Simulation summary

W3S7 (space group C2)
functional: r²SCAN+rVV10
ρ: 6.47 g/cm3
formation energy with respect to competing phases: 11 meV/atom
cohesion energy: 5.49 eV atom⁻¹

BaWC2 (space group Cm)
functional: r²SCAN+rVV10
ρ: 7.48 g/cm3
formation energy with respect to competing phases: 119 meV/atom
cohesion energy: 6.55 eV atom⁻¹
electronic DOS g(E_F): 0.15 per eV per atom

orthorhombic lutetium beryllium oxide Lu2BeO4 (space group Fddd, no. 70)
functional: r²SCAN
ρ: 8.63 g/cm3
formation energy with respect to competing phases: 146 meV/atom
cohesion energy: 6.87 eV atom⁻¹

trigonal copper iron aluminum oxide Cu2FeAlO4 (space group P-3m1, no. 164)
functional: r²SCAN+U
ρ: 5.33 g/cm3
formation energy with respect to competing phases: 25 meV/atom

Cs2Au3 (space group Immm)
functional: r²SCAN
ρ: 8.96 g/cm3
formation energy with respect to competing phases: -1 meV/atom
cohesion energy: 2.67 eV atom⁻¹
electronic DOS g(E_F): 0.20 per eV per atom

triclinic Ta2NO7 (space group P-1, no. 2)
functional: r²SCAN+rVV10
ρ: 6.52 g/cm3
formation energy with respect to competing phases: 64 meV/atom

monoclinic magnesium tungsten oxide MgW2O6 (space group C2/m, no. 12)
functional: r²SCAN+U
ρ: 7.35 g/cm3

monoclinic ruthenium vanadium oxide Ru2VO5 (space group Cc, no. 9)
functional: r²SCAN+U
ρ: 6.53 g/cm3
electronic DOS g(E_F): 0.363 per eV per atom

Ir2MnGa (space group R-3m)
functional: r²SCAN
ρ: 14.95 g/cm3
formation energy with respect to competing phases: 182 meV/atom
cohesion energy: 5.40 eV atom⁻¹
electronic DOS g(E_F): 0.50 per eV per atom

orthorhombic intermetallic Co2Al (space group Pnma, no. 62), ISPIN = 1
functional: r²SCAN
ρ: 7.31 g/cm3
cohesion energy: 4.42 eV atom⁻¹
electronic DOS g(E_F): 1.136 per eV per atom

orthorhombic scandium tin niobium oxide ScSnNbO6 (space group Pbca, no. 61)
functional: r²SCAN
ρ: 5.21 g/cm3
cohesion energy: 6.23 eV atom⁻¹

hexagonal chromium iron beryllium germanide Cr3Fe3BeGe2 (space group P-62m, no. 189)
functional: r²SCAN
ρ: 6.77 g/cm3
cohesion energy: 3.94 eV atom⁻¹
electronic DOS g(E_F): 0.592 per eV per atom